First-principles data

compound & symmetry & system & theory & remark & electron effective mass [m_e] & lab value \\
\hline
ordered Hf0.5Zr0.5Se2 & - & 2D sheet, uniaxial strain εxx = +1.5%, x ∥ shortest lattice vector & GGA-PBEsol & doubtful & 0.29 & - \\
Ba3ZrTi2O9 & Pmm2 & +1.2% biaxial strain in the (001) plane & GGA-PBE & - & 0.78 & - \\
Cd2ZnSe3 & P3m1 & under biaxial strain of +1.5% in the (11-20) plane & GGA-PBEsol & - & 0.06 & - \\
ZnS & P3m1 & - & GGA-PBEsol & - & 0.17 & ZnS (hexagonal (C6v)): electron mass 0.28 m_e (single crystal) \\
InGa3S4 & P3m1 & - & PBE+D3(BJ) & - & 0.18 & - \\
SrCaSn2O6 & Fm-3m & - & r²SCAN & - & 0.23 & - \\
Bi2Te2Se & - & 2D sheet, biaxial strain ε∥ = +2.4% & PBE+D3 & - & 0.09 & - \\
YSc2In3N6 & P3m1 & - & GGA-PBEsol & - & 0.50 & - \\
LaLuTa2S8 & Cm & using the LaScTa2S8 cell parameters & GGA-PBE & doubtful & 0.58 & - \\
ordered Ge0.5Sn0.5O2 & P-6m2 & - & GGA-PBEsol & - & 0.30 & - \\
BaSrZrTiO6 & Pmmm & at 8 GPa & GGA-PBE & - & 0.60 & - \\
ZnV2O6 & C2 & under biaxial strain of +2.4% in the (001) plane & GGA-PBE & doubtful: this method may have relaxed the cell to another structure than the given one & 5.42 & - \\
ordered InSe0.75S0.25 & P3m1 & uniaxially strained by +1% along [1-100] & PBE+D3(BJ) & - & 0.07 & - \\
SbInSe2Te & R3m & - & r2SCAN+D3(BJ)-ATM & doubtful: the gap is so narrow that the bands may be inverted & 0.21 & - \\
LaYGa2O6 & P4/mmm & under an applied pressure of 6 GPa & GGA-PBEsol & - & 0.51 & - \\
HfSnCl8 & P2 & under uniaxial strain of -4.5% in the [100] direction, other dimensions fixed & GGA-PBE & - & 2.43 & - \\
ordered PbS0.125Se0.875 & Amm2 & - & rev-vdW-DF2 & - & 0.14 & - \\
Pb3S2Se & I4/mmm & +2.4% equibiaxial strain in (001), other strain components zero & GGA-PBE & - & 0.16 & - \\
ordered MoSe0.25S1.75 & Cm & - & GFN1-xTB (tight binding) & doubtful: it relaxed to a cell whose proportions differ from the given one's by over 8% & 0.82 & - \\
Ga5Al3N8 & Cm & +2.4% biaxial strain in the (001) plane & LDA & - & 0.21 & - \\
ordered Ga0.75Al0.25N & R-3m & +1.5% equibiaxial strain in (0001), other strain components zero & r2SCAN+D3(BJ) & - & 0.26 & - \\
In2GaAlS6 & R3 & - & GGA-PBE & - & 0.11 & - \\
LaLuO3 & P3m1 & - & GGA-PBEsol & - & 1.10 & - \\
Si2CO6 & C222 & - & GGA-PBE & - & 0.55 & - \\